| Formula | Symmetry | System | Functional | Result | lab value |
|---|---|---|---|---|---|
| SrPtO3 | Cmcm | temperature: 300 | Boltzmann equation in PET-MAD, on a structure that the potential relaxed and DFT didn't | mean LTC at room temperature (phonon Boltzmann equation, machine-learned force field) 28.15 W/(m·K); highest principal lattice thermal conductivity at room temperature from the Peierls–Boltzmann equation with a machine-learned force field 45.78 W/(m·K); lattice thermal conductivity along the least conductive direction at room temperature (BTE, machine-learned potential) 13.94 W/(m·K); ratio of κ_L along the most conductive direction to that along the least conductive at room temperature (Boltzmann transport, ML interatomic potential) 3.28; mean phonon thermal conductivity κ_ph at room temperature for isotopically pure material (Boltzmann transport, machine-learned force field) 28.52 W/(m·K); mean frequency-normalised phonon linewidth at room temperature from MLIP-based Boltzmann transport 0.8 % | - |
| CaIn4I6 | P4/mnc | - | r2SCAN+rVV10 | magnetic moment 0.00 Bohr magnetons per atom | - |
| TlTaBr5Cl3 | P-1 | - | r2SCAN+rVV10 | mass per unit volume 5.08 g/cc; energy relative to competing phases 30 meV atom⁻¹; crystal binding energy relative to isolated atoms 3.25 eV/atom | - |
| alpha-ZrNCl | - | - | HSE06+D3 | magnetic moment 0.00 Bohr magnetons per atom | - |
| CaMnAsH | P4/nmm | - | r2SCAN, averaged at 300 K | direction-averaged hole mass 0.76 mₑ | - |
| Mg2PdAl | P63/mmc | - | DFT (PBEsol) | ΔE_f -0.50 eV/atom | - |
| Li3Pt2Bi2 | R3m | - | r2SCAN+rVV10 | magnetic moment 0.00 Bohr magnetons per atom | - |
| TlOBr | R-3m | - | r2SCAN+rVV10 | ΔE_f -0.71 eV/atom | - |
| PdPtGa4 | P4/mmm | - | r2SCAN meta-GGA | mass per unit volume 9.26 g/cc; energy relative to competing phases 13 meV atom⁻¹; crystal binding energy relative to isolated atoms 4.05 eV/atom; total DOS at the Fermi energy 0.35 per eV per atom | - |
| tetragonal scheelite BiVO4 | - | - | r2SCAN meta-GGA | compression modulus 138 GPa | BiVO4 (C2/c): bulk modulus = 150 GPa |
| PbTh2N2 | I4/mmm | - | r2SCAN meta-GGA | magnetic moment 0.00 Bohr magnetons per atom | - |
| LiScSiAs | P4/nmm | - | linear response in PBEsol | electron-phonon coupling constant λ 0.68 | - |
| BeThO3 | P21 | - | r2SCAN, of the electrons alone | birefringence Δn 0.036; real part of the refractive index 1.995 | - |
| Ga2GeSe2 | P3m1 | - | r2SCAN, averaged at 300 K | direction-averaged hole mass 0.43 mₑ | - |
| Tl2Mg(CO3)2 | R-3m | - | HSE06 hybrid DFT | cell volume per atom 15.7 Å^3/atom | - |
| NbBO4 | I41/amd | temperature: 300 | r2SCAN meta-GGA | four-phonon scattering fraction for heat-carrying modes at room temperature from the Boltzmann transport equation with r2SCAN 2 %; phonon mean free path at 50% cumulative lattice thermal conductivity at room temperature (BTE, r2SCAN) 108.9 nm | - |